Calculated properties

1. bare W(110), HfCl4 adsorbed on a full inhibitor layer of butyl(dimethylamino)dimethylsilane (bound by SiMe2(nBu)(NMe2) → SiC8H20N* + ½ H2; 2.0 per nm²), 1.48 nm² cell: r2SCAN+rVV10 (remark: not checked against measurements) molecular E_ads, negative for exothermic adsorption -0.42 eV
2. amorphous SiO₂ surface bearing 4.1 OH groups per nm², bis(ethylcyclopentadienyl)ruthenium adsorbed on a full inhibitor layer of tris(dimethylamino)(methyl)silane (bound by SiMe(NMe2)3 + H* → SiC5H15N2* + C2H7N; 1.4 per nm²), simulation cell cross-section 1.45 nm²: rev-vdW-DF2//r2SCAN+rVV10 (remark: not checked against measurements; one patch of a glass that a learned potential made; the slab has a lower form) molecular E_ads, negative for exothermic adsorption -0.81 eV
3. bare (0001) face of ruthenium, HfCl4 adsorbed on a full inhibitor layer of butylphosphonic acid (bound by BuPO3H2 → PC4H10O3* + ½ H2; 5.7 per nm²), simulation cell cross-section 1.57 nm²: rev-vdW-DF2//r2SCAN+rVV10 (remark: not checked against measurements; the reference layer relaxed to a lower form) molecular E_ads, negative for exothermic adsorption -0.38 eV
4. amorphous Si₃N₄ with surface densities of 4.3 NH₂ and 4.3 NH per nm², bis(cyclopentadienyl)dimethylhafnium adsorbed on a full inhibitor layer of acetic acid (bound by AcOH + NH2* → C2H3O2* + NH3; 4.3 per nm²), less one molecule per cell,, simulation cell cross-section 1.16 nm²: optB88-vdW//r2SCAN+rVV10 (remark: not checked against measurements; one patch of a glass that a learned potential made; the slab has a lower form) molecular E_ads, negative for exothermic adsorption -1.13 eV
5. bare TiN(100) slab, aniline adsorbed, simulation cell cross-section 1.16 nm²: RPBE//r2SCAN+rVV10 (remark: not checked against measurements) molecular E_ads, negative for exothermic adsorption 0.18 eV